Task: estimate the DFT (r2SCAN) result for MgMoF$_6$ in R$\bar{3}$ (bands: r2scan).
Answer: width W of the frontier d bands 0.19 eV, strongest hopping in the frontier d bands 0.019 eV and spread of the frontier d orbitals' levels 0.06 eV

Task: estimate the DFT (r2SCAN) result for Ba$_2$ZrNbO$_6$ in Fm$\bar{3}$m (bands: r2scan).
Answer: width W of the frontier d bands 1.92 eV, strongest hopping in the frontier d bands 0.235 eV and spread of the frontier d orbitals' levels 0.00 eV